First-principles data

| compound | theory | remark | result |
|---|---|---|---|
| isolated Mo adatom on a pseudomorphic Pt monolayer on Ir(111) | transition-state theory on r2SCAN+rVV10 | not checked against measurements; functionals disagree on its spin; the added element's arrangement is assumed | rate per path of hopping in the easiest direction (25 °C) 4.4e+09 s⁻¹; rate per path of hopping in the easiest direction (100 °C) 1.5e+10 s⁻¹; rate per path of hopping in the easiest direction (250 °C) 6.1e+10 s⁻¹ |
| zinc adatom on cobalt (0001) | transition-state theory on r2SCAN+rVV10 with RPBE's prefactor | this method missed its lab check on barriers; only a scale, as the barrier is under 3 kT | rate per path of hopping in the easiest direction (25 °C) 6.9e+10 s⁻¹; rate per path of hopping in the easiest direction (100 °C) 1.3e+11 s⁻¹; rate per path of hopping in the easiest direction (250 °C) 2.5e+11 s⁻¹; rate per path of hopping in the easiest direction (400 °C) 3.6e+11 s⁻¹ |
| adsorbed Mo monomer on a pseudomorphic Ag double layer on Ru(0001) | transition-state theory on r2SCAN+rVV10 | not checked against measurements; a lower site may have been missed; the adatom is metastable, as it's lower once it enters or rearranges the surface; the added element's arrangement is assumed; the prefactor is assumed, and may be tenfold off; only a scale, as the barrier is under 3 kT | rate per path of hopping in the easiest direction (25 °C) 3.5e+12 s⁻¹; rate per path of hopping in the easiest direction (100 °C) 4.9e+12 s⁻¹; rate per path of hopping in the easiest direction (250 °C) 7.8e+12 s⁻¹; rate per path of hopping in the easiest direction (400 °C) 1.1e+13 s⁻¹ |
| individual cobalt atom adsorbed on TiN(111) with a full oxygen adlayer continuing the nitrogen sublattice | transition-state theory on r2SCAN+rVV10 | this method missed its lab check on barriers; an idealized termination | rate per path of hopping in the easiest direction (25 °C) 420000 s⁻¹; rate per path of hopping in the easiest direction (100 °C) 1e+07 s⁻¹; rate per path of hopping in the easiest direction (250 °C) 4.1e+08 s⁻¹; rate per path of hopping in the easiest direction (400 °C) 3.1e+09 s⁻¹ |
| single Ru adatom on clean GaN(10-10) | transition-state theory on PBEsol with r2SCAN+rVV10's prefactor | the same calculation in r2SCAN+rVV10 missed its lab check on barriers | rate per path of hopping in the easiest direction (25 °C) 110000 s⁻¹; rate per path of hopping in the easiest direction (100 °C) 3e+06 s⁻¹; rate per path of hopping in the easiest direction (250 °C) 1.3e+08 s⁻¹; rate per path of hopping in the easiest direction (400 °C) 1.1e+09 s⁻¹ |
| isolated Rh adatom on graphene | transition-state theory on rev-vdW-DF2 with r2SCAN+rVV10's prefactor | the same calculation in r2SCAN+rVV10 missed its lab check on barriers | rate per path of hopping in the easiest direction (25 °C) 2.5e+08 s⁻¹; rate per path of hopping in the easiest direction (100 °C) 1.5e+09 s⁻¹; rate per path of hopping in the easiest direction (250 °C) 1.1e+10 s⁻¹; rate per path of hopping in the easiest direction (400 °C) 3.4e+10 s⁻¹ |
| single Cu self-adatom on Cu(110) under 3% biaxial tension | transition-state theory on PBEsol with r2SCAN+rVV10's prefactor | not checked against measurements | rate per path of hopping in the easiest direction (25 °C) 4.1e+07 s⁻¹; rate per path of hopping in the easiest direction (100 °C) 3.7e+08 s⁻¹; rate per path of hopping in the easiest direction (250 °C) 4.4e+09 s⁻¹; rate per path of hopping in the easiest direction (400 °C) 1.8e+10 s⁻¹ |
| single rhodium adatom on the hydrogen-terminated (111) surface of silicon (one hydrogen atom per top-layer atom) | transition-state theory on rev-vdW-DF2 with r2SCAN+rVV10's prefactor | the same calculation in r2SCAN+rVV10 missed its lab check on barriers; it lies within the top layers, so is no ordinary adatom | rate per path of hopping in the easiest direction (25 °C) 3.5e-08 s⁻¹; rate per path of hopping in the easiest direction (100 °C) 0.00038 s⁻¹; rate per path of hopping in the easiest direction (250 °C) 16 s⁻¹; rate per path of hopping in the easiest direction (400 °C) 5700 s⁻¹ |
| a single Pt adatom on Al(111) | transition-state theory on r2SCAN+rVV10 | this method missed its lab check on barriers | rate per path of hopping in the easiest direction (25 °C) 5.7e+10 s⁻¹; rate per path of hopping in the easiest direction (100 °C) 1.2e+11 s⁻¹ |
| a single Cl adatom on W(110) | transition-state theory on PBEsol with r2SCAN+rVV10's prefactor | the same calculation in r2SCAN+rVV10 missed its lab check on barriers | rate per path of hopping in the easiest direction (25 °C) 8.7e+08 s⁻¹; rate per path of hopping in the easiest direction (100 °C) 4.8e+09 s⁻¹; rate per path of hopping in the easiest direction (250 °C) 3.3e+10 s⁻¹; rate per path of hopping in the easiest direction (400 °C) 9.8e+10 s⁻¹ |
| ruthenium adatom on gold (111) | transition-state theory on RPBE with r2SCAN+rVV10's prefactor | the same calculation in r2SCAN+rVV10 missed its lab check on barriers; only a scale, as the barrier is under 3 kT | rate per path of hopping in the easiest direction (25 °C) 1.4e+11 s⁻¹; rate per path of hopping in the easiest direction (100 °C) 2.5e+11 s⁻¹; rate per path of hopping in the easiest direction (250 °C) 4.8e+11 s⁻¹; rate per path of hopping in the easiest direction (400 °C) 6.9e+11 s⁻¹ |
| single Cu adatom on Ta(110) with both in-plane lattice constants reduced by 1.5% | transition-state theory on r2SCAN+rVV10 | not checked against measurements | rate per path of hopping in the easiest direction (25 °C) 1e+07 s⁻¹; rate per path of hopping in the easiest direction (100 °C) 1.1e+08 s⁻¹; rate per path of hopping in the easiest direction (250 °C) 1.6e+09 s⁻¹; rate per path of hopping in the easiest direction (400 °C) 7e+09 s⁻¹ |